CrYSr2O5 (space group No. 113) | r2SCAN+U | maximum on-site magnetic moment: 2.30 μ_B | net magnetization: 0.00 T | energy of the lowest non-ferromagnetic order relative to the ferromagnetic state: -51.1 meV per magnetic atom
GaFeMg (space group No. 62) | r²SCAN | formation energy from the elements: -0.1 eV atom⁻¹
B6P (space group R-3m), (20-25) surface | r²SCAN | surface energy σ: 3.3 J m⁻²
PtPdMg2 (space group No. 123) | r²SCAN | net spin moment: 0.0 μ_B/atom
CuWSi2 (space group No. 4) | r²SCAN | density: 9.35 g/cm3 | signed distance to the hull of all other phases (positive above): 249 meV per atom | atomization energy per atom: 5.28 eV atom⁻¹ | N(EF): 0.41 per eV per atom
tetragonal zircon BVO | r²SCAN | bulk modulus: 125 GPa [measured: BiVO4 (C2/c): bulk modulus = 150 GPa]
InNiPt2 (space group No. 123) | r²SCAN | calculated energy band gap: 0.0 eV
PbNaCs4NS3 (space group No. 12) | r²SCAN | formation energy from the elements: -0.9 eV atom⁻¹
ZnGeO2 (space group P212121) | r²SCAN | formation energy from the elements: -1.5 eV atom⁻¹
NaAl(SeO4)2 (space group C2/m) | AFQMC on cohesion (with the RPA's size correction) | atomisation energy per atom calculated with AFQMC: 4.16 eV atom⁻¹ | fraction of the cohesive energy due to electron correlation: 51 %
GaCdAsO (space group No. 2) | r2SCAN+rVV10 | formation energy from the elements: -0.9 eV atom⁻¹
SrMo2O6 (space group P-1) | r²SCAN (remark: the magnetic order is undecided) | net spin moment: 0.0 μ_B/atom
CuPdMg (space group No. 139) | r²SCAN | density: 7.00 g/cm3 | signed distance to the hull of all other phases (positive above): 175 meV per atom | atomization energy per atom: 3.54 eV atom⁻¹ | N(EF): 0.34 per eV per atom
In2CoSc (space group No. 225) | r²SCAN | formation energy from the elements: -0.1 eV atom⁻¹
Zn3PdMn2 (space group No. 123) | r²SCAN | net spin moment: 0.0 μ_B/atom
Pd6NiAg3Se8 (space group No. 1) | r²SCAN | density: 8.06 g/cm3 | signed distance to the hull of all other phases (positive above): 36 meV per atom | atomization energy per atom: 3.52 eV atom⁻¹ | N(EF): 0.28 per eV per atom